Computed values

According to r2SCAN, an O atom (bonded to 1 In, 1 Ga and 1 Zn at 1.83 to 2.13 Å) in low-density amorphous InGaZnO4 (4.75 g/cm³) (pristine, quenched model 5) (remark: such values missed their lab check; a learned potential made the glass; the sign means little, as η is near 1) has a NQCC C_Q for ¹⁷O of 3.18 MHz and an EFG tensor asymmetry of 0.98. At the r2SCAN with semicore states level, an O atom (bonded to 1 Ga and 3 Zn at 1.88 to 2.10 Å) in amorphous oxide with a metal composition of In:Ga:Zn = 1:3:2 (pristine, quenched model 5) (remark: such values missed their lab check; a learned potential made the glass) shows a NQCC C_Q for ¹⁷O of 2.79 MHz. At the HSE06 on r2SCAN geometries level, an O atom (bonded to 1 In, 1 Ga and 1 Zn; to 2 In, 1 Ga and 1 Zn without the defect; 2.59 Å from the defect) at an O vacancy (charge +2; the missing O was bonded to 1 In, 2 Ga and 1 Zn; nearest metals Zn at 2.0 Å, In at 2.1 Å, Ga at 2.2 Å, Ga at 2.3 Å and In at 3.7 Å) in amorphous In-Ga-Zn oxide (In:Ga:Zn = 3:1:2) (remark: such values missed their lab check; a learned potential made the glass; includes a lasting rearrangement of the glass) shows a NQCC C_Q for ¹⁷O of -2.84 MHz. According to LAK on r2SCAN geometries, an O atom (bonded to 1 In, 1 Ga and 2 Zn; 3.73 Å from the defect) at an O vacancy holding two H (charge 0; as two H on metals; the missing O was bonded to 1 In and 3 Zn; nearest metals Zn at 1.8 Å, In at 2.1 Å, Zn at 2.1 Å, Zn at 2.6 Å and Zn at 3.5 Å) in amorphous oxide with a metal composition of In:Ga:Zn = 1:1:2 (remark: such values missed their lab check; a learned potential made the glass) has a NQCC C_Q for ¹⁷O of 3.11 MHz. At the HSE06 on r2SCAN geometries level, an O atom (bonded to 2 In and 1 Ga; to 3 In and 1 Ga without the defect; 2.39 Å from the defect) at an O vacancy (charge 0; the missing O was bonded to 4 In; nearest metals In at 1.9 Å, In at 2.1 Å, In at 2.3 Å, In at 3.0 Å and Ga at 3.2 Å) in amorphous indium gallium oxide with an atomic In:Ga ratio of 3:1 (remark: such values missed their lab check; a learned potential made the glass; it may ionize in a larger cell) shows a NQCC C_Q for ¹⁷O of 4.46 MHz. According to r2SCAN with semicore states, an O atom (bonded to 3 In at 2.03 to 2.18 Å) in amorphous oxide with a metal composition of In:Ga:Zn = 10:1:1 (pristine, quenched model 2) (remark: such values missed their lab check; a learned potential made the glass) has a NQCC C_Q for ¹⁷O of 5.67 MHz. According to r2SCAN, an O atom (bonded to 2 In and 1 Zn; 3.21 Å from the defect) at an O vacancy (charge 0; the missing O was bonded to 3 In; nearest metals In at 1.8 Å, In at 1.9 Å, In at 2.7 Å, Zn at 3.0 Å and Zn at 3.3 Å) in amorphous In-Zn oxide (In:Zn = 1:1) (remark: such values missed their lab check; a learned potential made the glass) has a NQCC C_Q for ¹⁷O of 3.79 MHz and an EFG tensor asymmetry of 0.81. According to HSE06 on r2SCAN geometries, an O atom (bonded to 2 In, 1 Ga and 2 Zn at 1.96 to 2.50 Å) in amorphous oxide with a metal composition of In:Ga:Zn = 4:2:3 (pristine, quenched model 6) (remark: such values missed their lab check; a learned potential made the glass) has a NQCC C_Q for ¹⁷O of -2.36 MHz. According to HSE06 on r2SCAN geometries, an O atom (bonded to 3 Ga; 3.03 Å from the defect) at an O vacancy holding one H (charge +1; as H on metal; the missing O was bonded to 3 Ga; nearest metals Ga at 1.8 Å, Ga at 2.0 Å, Ga at 2.3 Å, Ga at 3.1 Å and Ga at 3.2 Å) in non-crystalline Ga2O3 (remark: such values missed their lab check; a learned potential made the glass) has a NQCC C_Q for ¹⁷O of 5.64 MHz. At the HSE06 on r2SCAN geometries level, an O atom (bonded to 3 In; 2.68 Å from the defect) at an O vacancy (charge +2; the missing O was bonded to 3 In; nearest metals In at 2.5 Å, In at 2.9 Å, In at 3.2 Å, In at 3.6 Å and In at 3.8 Å) in non-crystalline In2O3 (remark: such values missed their lab check; a learned potential made the glass; includes a lasting rearrangement of the glass) shows a NQCC C_Q for ¹⁷O of 4.25 MHz. According to HSE06 on r2SCAN geometries, an O atom (bonded to 4 Zn; 3.43 Å from the defect) (the higher in coupling of 2 such) at an O vacancy (charge +2; the missing O was bonded to 4 Zn; nearest metals Zn at 1.9 Å, Zn at 2.0 Å, Zn at 2.1 Å, Zn at 2.5 Å and Zn at 2.9 Å) in amorphous indium zinc oxide with an atomic In:Zn ratio of 1:5 (remark: such values missed their lab check; a learned potential made the glass) has a NQCC C_Q for ¹⁷O of -1.34 MHz. At the r2SCAN with semicore states level, an O atom (bonded to 2 In and 2 Ga at 1.89 to 2.47 Å) in amorphous oxide with a metal composition of In:Ga:Zn = 3:1:1 (pristine, quenched model 4) (remark: such values missed their lab check; a learned potential made the glass) shows a NQCC C_Q for ¹⁷O of 3.62 MHz.